{"formula": "ordered Ba0.5Sr0.5Cu2O2", "sg": "I-4m2", "xc": "DFT (PBEsol)", "remark": "doubtful: it includes the strain energy of another functional's geometry", "alloy formation enthalpy from the I41/amd parent compounds SrCu2O2 and BaCu2O2 [meV per atom]": 8.169}